First-principles data

Ba3BiAu3F3 (No. 166)
functional: optB86b-vdW
magnetic moment per atom: 0.00 μB per atom

VMoN2 (No. 187)
functional: r2SCAN
magnetic moment per atom: 0.00 μB per atom

Y2Mo4O15 (No. 14)
functional: r2SCAN
magnetic moment per atom: 0.00 μB per atom

PtAuTe4 (No. 10)
functional: r2SCAN+rVV10
magnetic moment per atom: 0.00 μB per atom

MgGe3Se4 (No. 160)
functional: r2SCAN+rVV10
magnetic moment per atom: 0.00 μB per atom

SnAs2S2 (No. 166)
functional: r2SCAN+rVV10
magnetic moment per atom: 0.00 μB per atom

IrPS (No. 31)
functional: r2SCAN
magnetic moment per atom: 0.00 μB per atom

LaBi2Te4I (No. 160)
functional: optB86b-vdW
magnetic moment per atom: 0.00 μB per atom